Simulation summary

| crystal | symmetry | case | theory | remark | result |
|---|---|---|---|---|---|
| Ba2PtNi (11-20) surface | R3m, no. 160 | film 6.5 angstroms in thickness | optPBE-vdW | - | work function 2.75 eV |
| Al2GeS (110) surface | I-42d, no. 122 | film 3.9 angstroms in thickness | PBEsol | - | surface energy 0.57 J/m2 |
| Ba2YInAg2S2Se4 | C2/m, no. 12 | - | rSCAN | doubtful: it includes the strain energy of another functional's geometry | energy of mixing from BaYAgSSe2 and BaInAgSSe2 in the Cmcm structure 1.249 meV/atom |
| Ca2CuSb | I4/mmm | - | optB88-vdW | doubtful: the gap is so narrow that the bands may be crossed or inverted | theoretical band gap 0.02 eV |
| Na3LaCl6 (11-20) surface | R-3, no. 148 | film 7.0 angstroms in thickness | r2SCAN | - | electron affinity 2.46 eV |
| Mn2CoAl2B2 | Cmmm, no. 65 | - | PBEsol+DMFT | - | largest lasting moment of a d shell in the paramagnet 0.409 μB; largest instantaneous moment of a d shell 1.865 μB |
| Ba2CrNbO6 | Fm-3m, no. 225 | - | PBEsol | not the ground state | largest spin moment on one atom 2.388 μB |
| Ca2AgTeO6 | P1 | - | r²SCAN-L | - | density of states within about 0.4 eV of the Fermi level 0.264 states/eV per atom |
| Ta5WRu4 (101) surface | P4/mmm, no. 123 | film 9.4 angstroms in thickness | HSE06 | doubtful: it includes the strain energy of another functional's geometry | surface energy 2.98 J/m2 |
| BaIr2Sn2 | - | slab model of the (010) surface, film thickness ~12 Å, plane indexed on the ordered lattice, Pb replacing the outermost Sn atoms | HSE06 | - | work function 3.69 eV |
| BaCa2ZnSe4 | Cmcm | - | r2SCAN | - | lattice constant a 4.214 Å; lattice constant b 14.27 Å; lattice constant c 14.58 Å |
| CoNi3Cu2Al6 | Amm2, no. 38 | neutral Al on the Ni site (site 1 of 3), 24-atom simulation cell, with respect to the elemental phases | BLYP | doubtful: it includes the strain energy of another functional's geometry | defect formation energy 2.24 eV |